Task: estimate the r2SCAN result for an extra O atom in amorphous Ti37Al27C36 (mean over cells) (remark: not checked against measurements; the glass itself settled at a site, which makes this unsure; a site's energy may be too low, if the glass itself settled; a cell of the glass isn't fully settled; a most stable site has a host atom moved to another place, and a lower one may have been missed; a learned potential made the glass).
Answer: zero-point correction to the solution energy at the most stable site (from triplet O2 gas) 0.04 eV